{"compound": "Σ19 (116)[1-10] symmetric tilt grain boundary in bcc W", "method": "r2SCAN meta-GGA", "remark": "this method missed its lab check", "specific grain boundary energy [J m⁻²]": 2.741, "Vxs/A [Å]": 0.34}
{"compound": "monoclinic HfO2", "space_group": "P2_1/c, monoclinic", "system": "nitrogen at the oxygen position adjacent to nitrogen at the oxygen position, charge +2, spin 1, on the O site with 3 Hf at a mean 2.08 Å and the O site with 3 Hf at a mean 2.08 Å, about C1 symmetry, nucleus: Hf with 6 O at 2.06 to 2.22 Å and 1 N at 2.26 Å, 2.26 Å from the atom with the most spin", "method": "HSE06 hybrid DFT", "remark": "the isotropic part lacks core polarization", "¹⁷⁷Hf principal hyperfine coupling constant (smallest in magnitude) [MHz]": 27.3, "hafnium-177 hyperfine interaction tensor eigenvalue with the middle absolute value [MHz]": 27.6, "principal component of A(¹⁷⁷Hf) with the largest absolute value [MHz]": 38.4}